Calculated properties

When MgZn₁₇In in R3m is calculated with r2SCAN meta-GGA, the unscreened Drude plasma energy is 6.21 eV, the unscreened plasma energy (minimum over polarisation directions) is 5.97 eV, the lowest-energy plasmon is 11.71 eV, the plasmonic quality factor −ε_1/ε_2 at 633 nm is 1.2, the opaque-surface solar absorptance α_sol is 15 % and the VLT (10 nm film) is 12 %.
When TaCu₂Au₃ in P4/mmm is calculated with r2SCAN meta-GGA, the unscreened Drude plasma energy is 6.61 eV, the unscreened plasma energy (minimum over polarisation directions) is 5.50 eV, the plasmonic quality factor −ε_1/ε_2 at 633 nm is 0.95, the opaque-surface solar absorptance α_sol is 29 %, the VLT (10 nm film) is 35 % and the hyperbolic spectral bandwidth Δ(ħω) is 0.00 eV.
When Pd₉In₂Bi in P4/mmm is calculated with r2SCAN meta-GGA, the unscreened Drude plasma energy is 3.52 eV, the unscreened plasma energy (minimum over polarisation directions) is 3.26 eV, the plasmonic quality factor −ε_1/ε_2 at 633 nm is 0.31, the opaque-surface solar absorptance α_sol is 36 %, the VLT (10 nm film) is 17 % and the hyperbolic spectral bandwidth Δ(ħω) is 0.00 eV.
When MgNi₂P in Pnma is calculated with r2SCAN meta-GGA, the unscreened Drude plasma energy is 2.57 eV, the unscreened plasma energy (minimum over polarisation directions) is 1.82 eV, the opaque-surface solar absorptance α_sol is 47 %, the VLT (10 nm film) is 29 % and the absorptive part ε_2 of the interband dielectric function averaged from 800 to 2500 nm is 29.
We ran r2SCAN meta-GGA on Au₅In₂ in C2/m and found that its unscreened Drude plasma energy is 6.73 eV, its unscreened plasma energy (minimum over polarisation directions) is 5.98 eV, its plasmonic quality factor −ε_1/ε_2 at 633 nm is 1.2, its opaque-surface solar absorptance α_sol is 22 %, its VLT (10 nm film) is 23 % and its hyperbolic spectral bandwidth Δ(ħω) is 0.00 eV.
When LaY₂S₄ in Cmcm is calculated with r2SCAN meta-GGA, the unscreened Drude plasma energy is 2.41 eV, the unscreened plasma energy (minimum over polarisation directions) is 1.38 eV, the lowest-energy plasmon is 17.63 eV, the opaque-surface solar absorptance α_sol is 74 %, the VLT (10 nm film) is 88 % and the hyperbolic spectral bandwidth Δ(ħω) is 0.27 eV.
We ran r2SCAN meta-GGA on Ti₄CSb₂P in P3̄m1 and found that its unscreened Drude plasma energy is 2.99 eV, its unscreened plasma energy (minimum over polarisation directions) is 2.66 eV, its lowest-energy plasmon is 18.57 eV, its plasmonic quality factor −ε_1/ε_2 at 633 nm is 0.17, its opaque-surface solar absorptance α_sol is 45 % and its VLT (10 nm film) is 31 %.
We ran r2SCAN meta-GGA on Ti₂RhPdCu₂Al₂ in P4̄m2 and found that its unscreened Drude plasma energy is 3.20 eV, its lowest-energy plasmon is 15.89 eV, its plasmonic quality factor −ε_1/ε_2 at 633 nm is 0.07, its opaque-surface solar absorptance α_sol is 47 %, its VLT (10 nm film) is 30 % and its hyperbolic spectral bandwidth Δ(ħω) is 0.00 eV.
We ran r2SCAN meta-GGA on AuCdSb in F4̄3m and found that its unscreened Drude plasma energy is 4.72 eV, its lowest-energy plasmon is 10.88 eV, its opaque-surface solar absorptance α_sol is 44 %, its VLT (10 nm film) is 17 % and its absorptive part ε_2 of the interband dielectric function averaged from 800 to 2500 nm is 20.
When CrMnRhGa in F4̄3m is calculated with r2SCAN meta-GGA, the unscreened Drude plasma energy is 4.18 eV, the lowest-energy plasmon is 15.06 eV, the opaque-surface solar absorptance α_sol is 50 %, the VLT (10 nm film) is 27 % and the absorptive part ε_2 of the interband dielectric function averaged from 800 to 2500 nm is 17.
We ran r2SCAN meta-GGA on SrRhZn₂Ga in P4/mmm and found that its unscreened Drude plasma energy is 3.22 eV, its unscreened plasma energy (minimum over polarisation directions) is 3.06 eV, its lowest-energy plasmon is 12.42 eV, its opaque-surface solar absorptance α_sol is 58 %, its VLT (10 nm film) is 33 % and its hyperbolic spectral bandwidth Δ(ħω) is 0.00 eV.
When CrMn2Ir in P4/mmm is calculated with r2SCAN meta-GGA, the unscreened Drude plasma energy is 4.24 eV, the unscreened plasma energy (minimum over polarisation directions) is 3.62 eV, the lowest-energy plasmon is 19.15 eV, the opaque-surface solar absorptance α_sol is 46 %, the VLT (10 nm film) is 20 % and the hyperbolic spectral bandwidth Δ(ħω) is 0.00 eV.
We ran r2SCAN meta-GGA on SrIr₄B₄ in P4₂/n and found that its unscreened Drude plasma energy is 2.94 eV, its unscreened plasma energy (minimum over polarisation directions) is 1.74 eV, its lowest-energy plasmon is 19.14 eV, its opaque-surface solar absorptance α_sol is 52 %, its VLT (10 nm film) is 26 % and its hyperbolic spectral bandwidth Δ(ħω) is 0.08 eV.
When La3Rh2Ir7 in R-3m is calculated with r2SCAN meta-GGA, the unscreened Drude plasma energy is 3.20 eV, the unscreened plasma energy (minimum over polarisation directions) is 3.14 eV, the plasmonic quality factor −ε_1/ε_2 at 633 nm is 0.18, the opaque-surface solar absorptance α_sol is 35 %, the VLT (10 nm film) is 15 % and the hyperbolic spectral bandwidth Δ(ħω) is 0.00 eV.
We ran r2SCAN meta-GGA on La₂Pd₆Si in P3̄m1 and found that its unscreened Drude plasma energy is 3.68 eV, its unscreened plasma energy (minimum over polarisation directions) is 2.83 eV, its lowest-energy plasmon is 10.83 eV, its opaque-surface solar absorptance α_sol is 46 %, its VLT (10 nm film) is 24 % and its hyperbolic spectral bandwidth Δ(ħω) is 0.00 eV.
We ran r2SCAN meta-GGA on La₄RuIn in F4̄3m and found that its unscreened Drude plasma energy is 1.54 eV, its lowest-energy plasmon is 10.64 eV, its plasmonic quality factor −ε_1/ε_2 at 633 nm is 0.14, its opaque-surface solar absorptance α_sol is 38 %, its VLT (10 nm film) is 20 % and its absorptive part ε_2 of the interband dielectric function averaged from 800 to 2500 nm is 51.
When La₂CoCuN in P4/mmm is calculated with r2SCAN meta-GGA, the unscreened Drude plasma energy is 3.34 eV, the lowest-energy plasmon is 10.47 eV, the opaque-surface solar absorptance α_sol is 46 %, the VLT (10 nm film) is 31 % and the absorptive part ε_2 of the interband dielectric function averaged from 800 to 2500 nm is 26.
When Ca₃Cu₄Zn₄ in I4̄3m is calculated with r2SCAN meta-GGA, the unscreened Drude plasma energy is 3.63 eV, the lowest-energy plasmon is 10.92 eV, the plasmonic quality factor −ε_1/ε_2 at 633 nm is 1.4, the opaque-surface solar absorptance α_sol is 28 %, the VLT (10 nm film) is 44 % and the absorptive part ε_2 of the interband dielectric function averaged from 800 to 2500 nm is 58.
We ran r2SCAN meta-GGA on Pd₄Pt in I4/m and found that its unscreened Drude plasma energy is 6.07 eV, its plasmonic quality factor −ε_1/ε_2 at 633 nm is 0.98, its opaque-surface solar absorptance α_sol is 23 %, its VLT (10 nm film) is 21 %, its hyperbolic spectral bandwidth Δ(ħω) is 0.00 eV and its absorptive part ε_2 of the interband dielectric function averaged from 800 to 2500 nm is 49.
When ScHfRh₂ in P4/mmm is calculated with r2SCAN meta-GGA, the unscreened Drude plasma energy is 5.85 eV, the unscreened plasma energy (minimum over polarisation directions) is 4.71 eV, the lowest-energy plasmon is 11.90 eV, the plasmonic quality factor −ε_1/ε_2 at 633 nm is 0.30, the opaque-surface solar absorptance α_sol is 43 % and the VLT (10 nm film) is 46 %.
When Sr₂MgAg₄In₃ in P4̄m2 is calculated with r2SCAN meta-GGA, the unscreened Drude plasma energy is 4.93 eV, the unscreened plasma energy (minimum over polarisation directions) is 3.69 eV, the lowest-energy plasmon is 9.25 eV, the plasmonic quality factor −ε_1/ε_2 at 633 nm is 1.5, the opaque-surface solar absorptance α_sol is 26 % and the VLT (10 nm film) is 44 %.
When Zr₂AgZn in P4mm is calculated with r2SCAN meta-GGA, the unscreened Drude plasma energy is 3.84 eV, the lowest-energy plasmon is 13.87 eV, the plasmonic quality factor −ε_1/ε_2 at 633 nm is 0.04, the opaque-surface solar absorptance α_sol is 39 %, the VLT (10 nm film) is 18 % and the hyperbolic spectral bandwidth Δ(ħω) is 0.00 eV.
When HfNiPtIn in F-43m is calculated with r2SCAN meta-GGA, the unscreened Drude plasma energy is 4.78 eV, the lowest-energy plasmon is 13.96 eV, the opaque-surface solar absorptance α_sol is 45 %, the VLT (10 nm film) is 37 % and the absorptive part ε_2 of the interband dielectric function averaged from 800 to 2500 nm is 31.
When Ni4Rh4Cu in I4/mmm is calculated with r2SCAN meta-GGA, the unscreened Drude plasma energy is 4.70 eV, the unscreened plasma energy (minimum over polarisation directions) is 4.55 eV, the plasmonic quality factor −ε_1/ε_2 at 633 nm is 0.65, the opaque-surface solar absorptance α_sol is 27 %, the VLT (10 nm film) is 15 % and the hyperbolic spectral bandwidth Δ(ħω) is 0.00 eV.
We ran r2SCAN meta-GGA on SrMg₃Au₃ in P6₃/m and found that its unscreened Drude plasma energy is 4.10 eV, its unscreened plasma energy (minimum over polarisation directions) is 2.91 eV, its lowest-energy plasmon is 8.68 eV, its plasmonic quality factor −ε_1/ε_2 at 633 nm is 1.0, its opaque-surface solar absorptance α_sol is 28 % and its VLT (10 nm film) is 31 %.
We ran r²SCAN+rVV10 on Ba₃GaO in Pm3̄m and found that its unscreened Drude plasma energy is 2.91 eV, its lowest-energy plasmon is 6.24 eV, its opaque-surface solar absorptance α_sol is 57 %, its VLT (10 nm film) is 46 % and its absorptive part ε_2 of the interband dielectric function averaged from 800 to 2500 nm is 11.
When Zr₃GaO in Cmcm is calculated with r2SCAN meta-GGA, the unscreened Drude plasma energy is 3.39 eV, the unscreened plasma energy (minimum over polarisation directions) is 1.85 eV, the lowest-energy plasmon is 16.51 eV, the opaque-surface solar absorptance α_sol is 46 %, the VLT (10 nm film) is 25 % and the hyperbolic spectral bandwidth Δ(ħω) is 0.00 eV.
When Sr₂NiPd₃Ga₄ in P4̄m2 is calculated with r2SCAN meta-GGA, the unscreened Drude plasma energy is 4.89 eV, the unscreened plasma energy (minimum over polarisation directions) is 3.52 eV, the lowest-energy plasmon is 12.09 eV, the plasmonic quality factor −ε_1/ε_2 at 633 nm is 0.92, the opaque-surface solar absorptance α_sol is 29 % and the VLT (10 nm film) is 36 %.
We ran r2SCAN meta-GGA on La₄Au₅Ge₂ in P2/m and found that its unscreened Drude plasma energy is 3.00 eV, its unscreened plasma energy (minimum over polarisation directions) is 1.96 eV, its lowest-energy plasmon is 12.35 eV, its plasmonic quality factor −ε_1/ε_2 at 633 nm is 0.18, its opaque-surface solar absorptance α_sol is 45 % and its VLT (10 nm film) is 30 %.
When Ca₂Cu₃AuSn₄ in P4̄m2 is calculated with r2SCAN meta-GGA, the unscreened Drude plasma energy is 5.78 eV, the unscreened plasma energy (minimum over polarisation directions) is 5.30 eV, the lowest-energy plasmon is 12.19 eV, the plasmonic quality factor −ε_1/ε_2 at 633 nm is 0.70, the opaque-surface solar absorptance α_sol is 36 % and the VLT (10 nm film) is 42 %.
When Co₄Ir in I4/m is calculated with r2SCAN meta-GGA, the unscreened Drude plasma energy is 6.17 eV, the unscreened plasma energy (minimum over polarisation directions) is 6.09 eV, the plasmonic quality factor −ε_1/ε_2 at 633 nm is 0.24, the opaque-surface solar absorptance α_sol is 32 %, the VLT (10 nm film) is 17 % and the absorptive part ε_2 of the interband dielectric function averaged from 800 to 2500 nm is 42.
We ran r2SCAN meta-GGA on Ta4CP2 in P-62m and found that its unscreened Drude plasma energy is 3.12 eV, its unscreened plasma energy (minimum over polarisation directions) is 2.83 eV, its lowest-energy plasmon is 22.29 eV, its opaque-surface solar absorptance α_sol is 42 %, its VLT (10 nm film) is 20 % and its hyperbolic spectral bandwidth Δ(ħω) is 0.00 eV.